Calculated properties

[PBEsol] AgBiTe2 (silver bismuth telluride) in R-3m, #166: density of states within about 0.2 eV of the Fermi energy = 0.200 states/eV per atom, average electron speed at the Fermi level = 5.476 10⁵ m/s, polycrystalline shear modulus in the Voigt-Reuss-Hill approximation = 20.54 GPa, VRH Young's modulus = 55.20 GPa, elastic modulus C11 = 86.65 GPa, elastic modulus C12 = 43.03 GPa